First-principles data

According to dielectric-dependent PBE0, the amorphous La₀.₉Ca₀.₁O₁.₂₄N₀.₁₄/GaN interface (remark: a learned potential made the glass) has a calculated band-gap energy of the gate insulator of 3.589 eV.